Relaxed structures from a DFT study of the aqueous cleavage of the Si-H bond of SiH(CH3)2-H (a cluster model of hydrogen-rich SiC or SiCO) by HF2⁻; 3 further explicit waters

They can include metastable forms and fragments. Learned potentials proposed many of the starting structures.

The reactants' complex (2 C, 2 F, 15 H, 3 O and 1 Si atoms, charge -1, singlet), relaxed in B3LYP-D4 in a continuum of water:
23
pbc="F F F"
C 0.904 -0.739 1.123
Si 0.362 -2.423 0.516
C -1.312 -2.371 -0.32
H 0.312 -3.376 1.664
F -0.654 2.769 1.583
F 1.574 3.007 1.14
O -1.927 1.233 -0.146
O 2.139 2.177 -1.403
O -0.192 0.843 -2.233
H 0.994 -0.035 0.282
H 1.88 -0.795 1.632
H 0.169 -0.328 1.835
H 1.376 -2.961 -0.437
H -1.279 -1.728 -1.214
H -2.074 -1.964 0.365
H -1.634 -3.378 -0.632
H 0.485 2.891 1.362
H -1.456 1.788 0.527
H -2.095 0.389 0.299
H 1.942 2.469 -0.487
H 1.33 1.698 -1.691
H -0.824 0.942 -1.476
H -0.02 -0.109 -2.286

The products' complex (2 C, 2 F, 15 H, 3 O and 1 Si atoms, charge -1, singlet), relaxed in B3LYP-D4 in a continuum of water:
23
pbc="F F F"
C 0.256 1.78 0.902
Si 0.682 0.092 1.531
C -0.76 -0.853 2.203
H 3.329 1.581 -0.397
F -1.327 -0.784 -2.682
F 1.267 -0.775 0.245
O -2.911 0.489 -1.078
O -0.497 -2.726 -1.151
O 0.977 0.429 -2.507
H 1.13 2.27 0.448
H -0.549 1.724 0.152
H -0.097 2.406 1.739
H 1.816 0.127 2.486
H -1.155 -0.34 3.096
H -0.468 -1.875 2.493
H -1.569 -0.916 1.457
H 3.918 1.101 -0.442
H -2.484 0.449 -0.21
H -2.29 -0.002 -1.689
H 0.164 -2.276 -0.602
H -0.833 -2.005 -1.751
H 1.309 0.126 -1.648
H 0.091 -0.021 -2.593
